Simulation summary

[DFT-PBE] orthorhombic TiGeSi [F222], (110) surface plane, thickness t = 6.4 Å: surface energy per unit area = 1.5 J m-2
[DFT-PBE] hexagonal Ta₆In₅ [P6₃/mmc], Ag-for-In substitution (next to 9 Ta), substituted fraction x = 1/20: lattice parameter along the a axis = 9.447 Å, unit cell dimension c = 5.707 Å, average distance from the dopant site to its 9 nearest neighbors = 2.978 Å, volumetric strain based on volume per atom = -0.260 %
[DFT-PBE] rhombohedral AlInO₃ [R3c], (112̄0) surface plane, thickness t = 5.2 Å: VBM depth below vacuum = 6.4 eV
[DFT-r2SCAN] cubic FeGe₂TaO₆ [Fm3̄m] (remark: doubtful): density of electronic states g(E) within roughly 0.4 eV on either side of the Fermi level = 0.449 states/eV per atom, spin polarization near the Fermi level = -31.56 %